Simulation summary

r2SCAN+rVV10 gives w-Al0.83Sc0.17N with mutually compensating cation and nitrogen vacancies (4.17% and 4.17% of the respective sublattices) (no applied stress, one SQS realization with cell contents Al38Sc8N46) an effective CN of Al of 3.9, a mean bond length at Al sites of 1.892 angstrom, an effective CN of Sc of 3.8, a mean bond length at Sc sites of 2.060 angstrom, an effective CN of N of 3.8 and a mean bond length at N sites of 1.909 angstrom.
r2SCAN+rVV10 predicts that O-doped wurtzite Al0.67Sc0.33N with O on 12.5% of anion sites and charge-compensating vacancies on 4.17% of cation sites (no applied stress, one SQS realization with cell contents Al30Sc16N42O6) has an effective CN of Al of 4.0, a mean bond length at Al sites of 1.898 angstrom, an effective CN of Sc of 4.0, a mean bond length at Sc sites of 2.067 angstrom, an effective CN of N of 3.8 and a mean bond length at N sites of 1.941 angstrom.
r2SCAN+rVV10 gives Ca-Hf co-doped wurtzite Al0.75Sc0.25N with 8.33% Ca and 8.33% Hf on the cation sites (no applied stress, one SQS realization with cell contents Al28Sc12Hf4Ca4N48) an effective CN of Al of 3.9, a mean bond length at Al sites of 1.910 angstrom, an effective CN of Hf of 4.0, a mean bond length at Hf sites of 2.050 angstrom, an effective CN of Sc of 4.0 and a mean bond length at Sc sites of 2.094 angstrom.
r2SCAN+rVV10 predicts that layered hexagonal (held flat) Al0.67Sc0.33N with La on 16.7% of the cation sites (clamped to the wurtzite phase's (0001) plane at -3% biaxial strain, one quasi-random Al24Sc16La8N48 cell) has an effective CN of Al of 3.5, a mean bond length at Al sites of 1.848 angstrom, an effective CN of Sc of 4.0, a mean bond length at Sc sites of 2.072 angstrom, an effective CN of La of 3.5 and a mean bond length at La sites of 2.322 angstrom.
r2SCAN+rVV10 predicts that rocksalt-structured AlN with substitutional Y at a cation fraction of 41.7% (no applied stress, one SQS realization with cell contents Al28Y20N48) has an effective CN of Al of 4.5, a mean bond length at Al sites of 2.011 angstrom, an effective CN of Y of 5.6, a mean bond length at Y sites of 2.344 angstrom, an effective CN of N of 4.2 and a mean bond length at N sites of 2.096 angstrom.
r2SCAN+rVV10 predicts that zinc blende AlN with Li on 4.17% of the cation sites and V on 4.17% of the cation sites (stress-free, one quasi-random Al44Li2V2N48 cell) has an effective CN of Al of 3.9, a mean bond length at Al sites of 1.887 angstrom, an effective CN of V of 3.9, a mean bond length at V sites of 1.818 angstrom, an effective CN of Li of 3.7 and a mean bond length at Li sites of 2.005 angstrom.
r2SCAN+rVV10 predicts that tetragonal (P42/nmc) Hf0.5Zr0.5O2 with Al on 3.12% of the cation sites, Y on 3.12% of the cation sites and compensating vacancies on 1.56% of the O sites (stress-free, one quasi-random Hf15Zr15AlYO63 cell) has an effective CN of Al of 4.0, a mean bond length at Al sites of 1.811 angstrom, an effective CN of Hf of 6.4, a mean bond length at Hf sites of 2.127 angstrom, an effective CN of Zr of 6.6 and a mean bond length at Zr sites of 2.145 angstrom.
r2SCAN+rVV10 gives zinc blende AlN with Zn on 8.33% of the cation sites and V on 4.17% of the cation sites (stress-free, one quasi-random Al42Zn4V2N48 cell) an effective CN of Al of 3.9, a mean bond length at Al sites of 1.887 angstrom, an effective CN of V of 4.0, a mean bond length at V sites of 1.819 angstrom, an effective CN of Zn of 3.9 and a mean bond length at Zn sites of 2.015 angstrom.